DFT results

Within a learned potential, Reuss's bound at 300 K, on a structure that the potential relaxed and DFT didn't, LiAuTe in F-43m is found to have a bulk modulus in the Reuss approximation at 300 K computed with a machine-learned force field of 60.5 GPa.
SnSb₂SeS₄ in C2/m, #12 (spin-paired calculation) was studied in r²SCAN+rVV10, where its average volume per atom equals 24.4 Å^3/atom.
K₄B₁₀O₁₅(OH)₄ in C2/c, #15 was studied in HSE, where its theoretical energy gap equals 7.01 eV.
NaMoO₃F in Pnma, #62 was studied in HSE, where its theoretical energy gap equals 4.96 eV.